First-principles data

strontium palladium germanide SrPd3Ge (Imma, No. 74) / DFT-r2SCAN / absolute value of the nuclear quadrupole coupling constant of germanium 57.1 MHz / Ge NQR frequency ν_NQR (highest line) 9.52 MHz
intermetallic TaW (Cm, No. 8) / DFT-r2SCAN / n(Ta 5d) per atom summed over filled states 4.0 / occupied Ta 5d band centre relative to E_F -2.07 eV / n(W 5d) per atom summed over filled states 5.0 / occupied W 5d band centre relative to E_F -2.21 eV
lithium gold oxide Li3AuO3 (P4_2/mnm, No. 136) / DFT-r2SCAN / B_0 82 GPa
titanium fluoride TiF4 (P2_1/c, No. 14) / r²SCAN+SOC / r2SCAN+SOC band gap 5.22 eV